Relaxed structures from a DFT study of SiH2CH3 adsorbed on Si-terminated Mo3Si(110) precovered with 5.9 I per nm²

They can include metastable forms and reference structures, such as a clean host or a free molecule. Learned potentials proposed many of the starting structures, and made any amorphous part.

A slab (CH5I8Mo48Si25), relaxed in rev-vdW-DF2 with the first 32 atoms held:
87
Lattice="11.9807 0 0 -3.9936 11.2955 0 0 0 25" pbc="T T F"
Si 5.99 0 6
Si 9.984 1.412 6
Si 1.997 2.824 6
Si 5.99 4.236 6
Si -1.997 5.648 6
Si 1.997 7.06 6
Si 5.99 8.472 6
Si -1.997 9.884 6
Mo 0.499 0.706 6.865
Mo 3.494 0.706 6.865
Mo -0.499 3.53 6.865
Mo 8.486 3.53 6.865
Mo 4.493 6.354 6.865
Mo 7.488 6.354 6.865
Mo 0.499 9.178 6.865
Mo 3.494 9.178 6.865
Mo 7.987 0.706 7.729
Mo 5.99 2.118 7.729
Mo 3.994 3.53 7.729
Mo 1.997 4.942 7.729
Mo 0 6.354 7.729
Mo -1.997 7.766 7.729
Mo 7.987 9.178 7.729
Mo 5.99 10.589 7.729
Mo 1.498 2.118 8.594
Mo 10.483 2.118 8.594
Mo 6.489 4.942 8.594
Mo 9.485 4.942 8.594
Mo 2.496 7.766 8.594
Mo 5.491 7.766 8.594
Mo -1.498 10.589 8.594
Mo 1.498 10.589 8.594
Si 3.998 1.411 9.431
Si 7.991 2.827 9.422
Si 4.002 5.638 9.426
Si 7.973 7.071 9.425
Si -0.016 8.452 9.446
Si 4 9.883 9.447
Si 7.978 11.294 9.429
Si 0.017 4.251 9.451
Mo 6.556 0.766 10.316
Mo 5.456 3.421 10.333
Mo 2.562 3.609 10.323
Mo 1.454 6.304 10.346
Mo -1.451 6.402 10.341
Mo -2.567 9.093 10.317
Mo 9.424 0.639 10.35
Mo 6.529 9.291 10.351
Mo 1.996 0.696 11.135
Mo 0.01 2.128 11.099
Mo 9.984 3.544 11.118
Mo 8.002 4.954 11.134
Mo 5.986 6.351 11.09
Mo 3.978 7.756 11.149
Mo 1.992 9.16 11.148
Mo -0.008 10.566 11.086
Mo 4.35 1.919 12.116
Mo 0.406 4.854 12.113
Mo 3.617 5.126 12.076
Mo 8.374 7.567 12.066
Mo -0.401 7.832 12.113
Mo 7.563 2.244 12.169
Mo 7.661 10.816 12.18
Mo 4.367 10.482 12.268
Si 10.034 1.43 12.69
Si 2.039 2.848 12.679
Si 6.019 4.201 12.674
Si 5.949 8.511 12.679
Si -2.014 9.831 12.671
Si 1.954 11.283 12.675
Si -1.983 5.633 12.856
Si 1.986 7.042 12.869
H 7.33 2.259 13.955
H 4.694 10.348 14.009
Si 8.252 0.813 14.165
I 7.257 7.632 14.714
I 4.609 1.056 14.849
I 0.87 3.798 14.794
I 4.645 4.917 14.763
I -0.914 8.802 14.797
I 11.845 0.011 14.952
I 9.447 4.878 15.334
I 2.541 7.812 15.328
C 8.177 0.775 16.026
H 7.365 0.104 16.344
H 9.134 0.389 16.406
H 7.999 1.785 16.422

A slab (CH5I8Mo48Si25), relaxed in rev-vdW-DF2 with the first 32 atoms held:
87
Lattice="11.9807 0 0 -3.9936 11.2955 0 0 0 25" pbc="T T F"
Si 5.99 0 6
Si 9.984 1.412 6
Si 1.997 2.824 6
Si 5.99 4.236 6
Si -1.997 5.648 6
Si 1.997 7.06 6
Si 5.99 8.472 6
Si -1.997 9.884 6
Mo 0.499 0.706 6.865
Mo 3.494 0.706 6.865
Mo -0.499 3.53 6.865
Mo 8.486 3.53 6.865
Mo 4.493 6.354 6.865
Mo 7.488 6.354 6.865
Mo 0.499 9.178 6.865
Mo 3.494 9.178 6.865
Mo 7.987 0.706 7.729
Mo 5.99 2.118 7.729
Mo 3.994 3.53 7.729
Mo 1.997 4.942 7.729
Mo 0 6.354 7.729
Mo -1.997 7.766 7.729
Mo 7.987 9.178 7.729
Mo 5.99 10.589 7.729
Mo 1.498 2.118 8.594
Mo 10.483 2.118 8.594
Mo 6.489 4.942 8.594
Mo 9.485 4.942 8.594
Mo 2.496 7.766 8.594
Mo 5.491 7.766 8.594
Mo -1.498 10.589 8.594
Mo 1.498 10.589 8.594
Si 3.999 1.411 9.431
Si 7.991 2.827 9.422
Si 4.003 5.638 9.426
Si 7.973 7.071 9.425
Si -0.016 8.452 9.446
Si 4 9.883 9.447
Si 7.979 11.294 9.429
Si 0.017 4.251 9.451
Mo 6.557 0.766 10.316
Mo 5.456 3.421 10.333
Mo 2.563 3.609 10.323
Mo 1.455 6.304 10.346
Mo -1.451 6.402 10.341
Mo -2.566 9.093 10.317
Mo 9.424 0.639 10.352
Mo 6.529 9.29 10.351
Mo 1.996 0.696 11.135
Mo 0.01 2.128 11.099
Mo 9.984 3.545 11.118
Mo 8.002 4.954 11.134
Mo 5.986 6.351 11.09
Mo 3.979 7.757 11.149
Mo 1.992 9.16 11.148
Mo -0.008 10.566 11.086
Mo 4.35 1.919 12.115
Mo 0.406 4.854 12.113
Mo 3.617 5.127 12.076
Mo 8.374 7.567 12.066
Mo -0.401 7.832 12.114
Mo 7.563 2.244 12.169
Mo 7.661 10.816 12.18
Mo 4.367 10.482 12.268
Si 10.035 1.433 12.69
Si 2.04 2.848 12.679
Si 6.019 4.2 12.675
Si 5.949 8.512 12.679
Si -2.014 9.831 12.671
Si 1.953 11.283 12.675
Si -1.984 5.634 12.856
Si 1.985 7.043 12.869
H 7.331 2.257 13.956
H 4.692 10.352 14.009
Si 8.261 0.816 14.166
I 7.257 7.633 14.714
I 4.603 1.058 14.848
I 0.869 3.8 14.794
I 4.644 4.919 14.763
I -0.914 8.802 14.797
I 11.848 0.012 14.952
I 9.445 4.878 15.334
I 2.541 7.814 15.327
C 8.191 0.786 16.027
H 7.33 0.183 16.352
H 9.116 0.329 16.405
H 8.095 1.808 16.419

A slab (CH5I8Mo48Si25), relaxed in rev-vdW-DF2 with the first 32 atoms held:
87
Lattice="11.9807 0 0 -3.9936 11.2955 0 0 0 25" pbc="T T F"
Si 5.99 0 6
Si 9.984 1.412 6
Si 1.997 2.824 6
Si 5.99 4.236 6
Si -1.997 5.648 6
Si 1.997 7.06 6
Si 5.99 8.472 6
Si -1.997 9.884 6
Mo 0.499 0.706 6.865
Mo 3.494 0.706 6.865
Mo -0.499 3.53 6.865
Mo 8.486 3.53 6.865
Mo 4.493 6.354 6.865
Mo 7.488 6.354 6.865
Mo 0.499 9.178 6.865
Mo 3.494 9.178 6.865
Mo 7.987 0.706 7.729
Mo 5.99 2.118 7.729
Mo 3.994 3.53 7.729
Mo 1.997 4.942 7.729
Mo 0 6.354 7.729
Mo -1.997 7.766 7.729
Mo 7.987 9.178 7.729
Mo 5.99 10.589 7.729
Mo 1.498 2.118 8.594
Mo 10.483 2.118 8.594
Mo 6.489 4.942 8.594
Mo 9.485 4.942 8.594
Mo 2.496 7.766 8.594
Mo 5.491 7.766 8.594
Mo -1.498 10.589 8.594
Mo 1.498 10.589 8.594
Si 11.977 0.003 9.432
Si 3.983 1.41 9.448
Si 7.979 2.823 9.433
Si 0.018 4.249 9.44
Si 3.983 5.648 9.437
Si 0.004 8.477 9.432
Si 3.998 9.891 9.43
Si 7.987 7.076 9.45
Mo 9.414 0.627 10.328
Mo 6.538 0.791 10.312
Mo 5.419 3.45 10.321
Mo 2.558 3.63 10.347
Mo -1.46 6.432 10.293
Mo -2.54 9.107 10.341
Mo 6.536 9.259 10.313
Mo 1.45 6.288 10.372
Mo 1.994 0.689 11.133
Mo 0.01 2.123 11.109
Mo 9.988 3.533 11.109
Mo 7.989 4.942 11.109
Mo 5.985 6.343 11.12
Mo 3.999 7.772 11.136
Mo 2.005 9.2 11.093
Mo -0.011 10.577 11.156
Mo 4.402 1.935 12.123
Mo 7.608 2.263 12.108
Mo 0.377 4.756 12.135
Mo 8.403 7.626 12.133
Mo -0.469 7.876 12.098
Mo 7.618 10.738 12.071
Mo 3.663 5.159 12.211
Mo 4.367 10.402 12.157
Si 6.029 0.053 12.687
Si 9.929 1.406 12.68
Si 1.999 2.868 12.69
Si 5.979 4.207 12.684
Si -1.997 5.707 12.684
Si 2.015 7.062 12.74
Si 6.004 8.527 12.689
Si -2.049 9.825 12.855
H -0.62 7.769 13.97
Si 0.864 8.066 14.526
H 1.007 9.538 14.476
I 11.28 0.534 14.734
I 3.379 2.029 14.773
I 7.258 3.25 14.823
I -0.71 4.665 14.822
I 7.24 7.598 14.806
I 3.701 10.434 14.911
I 3.873 5.66 14.958
I -1.807 9.94 15.549
C 0.91 7.451 16.299
H 1.273 6.422 16.379
H -0.082 7.538 16.761
H 1.61 8.119 16.828

A slab (CH5I8Mo48Si25), relaxed in rev-vdW-DF2 with the first 32 atoms held:
87
Lattice="11.9807 0 0 -3.9936 11.2955 0 0 0 25" pbc="T T F"
Si 5.99 0 6
Si 9.984 1.412 6
Si 1.997 2.824 6
Si 5.99 4.236 6
Si -1.997 5.648 6
Si 1.997 7.06 6
Si 5.99 8.472 6
Si -1.997 9.884 6
Mo 0.499 0.706 6.865
Mo 3.494 0.706 6.865
Mo -0.499 3.53 6.865
Mo 8.486 3.53 6.865
Mo 4.493 6.354 6.865
Mo 7.488 6.354 6.865
Mo 0.499 9.178 6.865
Mo 3.494 9.178 6.865
Mo 7.987 0.706 7.729
Mo 5.99 2.118 7.729
Mo 3.994 3.53 7.729
Mo 1.997 4.942 7.729
Mo 0 6.354 7.729
Mo -1.997 7.766 7.729
Mo 7.987 9.178 7.729
Mo 5.99 10.589 7.729
Mo 1.498 2.118 8.594
Mo 10.483 2.118 8.594
Mo 6.489 4.942 8.594
Mo 9.485 4.942 8.594
Mo 2.496 7.766 8.594
Mo 5.491 7.766 8.594
Mo -1.498 10.589 8.594
Mo 1.498 10.589 8.594
Si 0.002 -0.001 9.435
Si 3.998 1.416 9.426
Si 7.978 2.824 9.428
Si 3.99 5.651 9.427
Si 7.995 7.064 9.426
Si 0.001 8.468 9.432
Si -0.003 4.246 9.456
Si 3.997 9.899 9.457
Mo 6.541 0.784 10.32
Mo 5.419 3.453 10.325
Mo 2.54 3.613 10.313
Mo -1.432 6.45 10.336
Mo -2.542 9.086 10.327
Mo 6.527 9.263 10.306
Mo 9.438 0.637 10.353
Mo 1.447 6.276 10.37
Mo 1.999 0.724 11.086
Mo 9.973 3.505 11.127
Mo 7.991 4.944 11.101
Mo 5.994 6.367 11.117
Mo 4.001 7.771 11.131
Mo 1.996 9.171 11.119
Mo -0.001 10.59 11.13
Mo -0.015 2.111 11.153
Mo 4.371 1.931 12.128
Mo 7.62 2.272 12.079
Mo 0.399 4.742 12.138
Mo 3.623 5.067 12.127
Mo 8.357 7.575 12.116
Mo 7.552 10.757 12.071
Mo -0.384 8.001 12.199
Mo 4.419 10.447 12.161
Si 5.988 0.049 12.683
Si 2.029 2.87 12.696
Si 5.952 4.234 12.668
Si 9.964 5.698 12.66
Si 1.955 7.067 12.742
Si 6.025 8.544 12.703
Si -2.009 9.874 12.672
Si 9.924 1.337 12.876
H 3.872 4.998 13.989
Si 2.834 6.059 14.639
I 7.231 3.316 14.749
I -0.823 4.8 14.746
I -3.278 10.848 14.678
I 7.5 7.378 14.827
I 3.181 10.483 14.823
I 3.56 2.017 14.868
I -0.163 8.414 14.965
H 1.956 5.133 15.399
H 4.542 7.75 15.363
I 10.091 1.457 15.621
C 3.912 6.995 15.847
H 4.56 6.287 16.387
H 3.253 7.492 16.575
